{"compound": "NiPd2RuGe2 (001) surface", "space_group": "P-4m2", "system": "19.2 Å film", "method": "r2SCAN meta-GGA", "remark": "doubtful: it includes the strain energy of another functional's geometry", "surface formation energy [J/m2]": 1.30}
{"compound": "Sb4SeTe5 (010) surface", "space_group": "C2/m", "system": "6.3 Å film", "method": "DFT (PBE)", "surface formation energy [J/m2]": 0.40}
{"compound": "WNb (010) surface", "space_group": "Cmme", "system": "6.9 Å film", "method": "DFT (PBE)", "surface formation energy [J/m2]": 2.77}
{"compound": "Hg5Se2Te3", "space_group": "Imm2", "system": "(100) surface, 4.6 Å film", "method": "PET-OMat-S (machine-learned potential)", "surface formation energy [J/m2]": 0.07}
{"compound": "CdCu2La2 (100) surface", "space_group": "Cmmm", "system": "6.5 Å film", "method": "SevenNet-l3i5 (machine-learned potential)", "surface formation energy [J/m2]": 0.63}
{"compound": "Ga3P2As", "space_group": "P3m1", "system": "(11-20) surface, 7.9 Å film", "method": "DFT (PBE)", "surface formation energy [J/m2]": 0.65}
{"compound": "CdSrSi3 (100) surface", "space_group": "I4mm", "system": "9.3 Å film", "method": "r²SCAN+D4", "remark": "doubtful: it includes the strain energy of another functional's geometry", "surface formation energy [J/m2]": 0.65}
{"compound": "hcp Fe (11-20) surface", "space_group": "P6_3/mmc", "system": "3.6 Å film", "method": "SevenNet-l3i5 (machine-learned potential)", "surface formation energy [J/m2]": 1.97, "experiment": "Fe (Im-3m): mean surface energy 2.1 J/m² (generally measured just below the melting point)"}
{"compound": "hcp Re (11-20) surface", "space_group": "P6_3/mmc", "system": "9.7 Å film", "method": "WC", "remark": "doubtful: it includes the strain energy of another functional's geometry", "surface formation energy [J/m2]": 3.41}
{"compound": "NiPdGe (100) surface", "space_group": "Pmn2_1", "system": "7.8 Å film", "method": "MACE-MPA-0 (machine-learned potential)", "surface formation energy [J/m2]": 1.23}
{"compound": "Cu2MgO3 (010) surface", "space_group": "Pmmn", "system": "9.5 Å film", "method": "DFT (PBEsol)", "remark": "doubtful: it includes the strain energy of another functional's geometry", "surface formation energy [J/m2]": 1.68}
{"compound": "TiSiC2 (11-20) surface", "space_group": "P6_3mc", "system": "8.0 Å film", "method": "DFT (PBEsol)", "remark": "doubtful: it includes the strain energy of another functional's geometry", "surface formation energy [J/m2]": 1.97}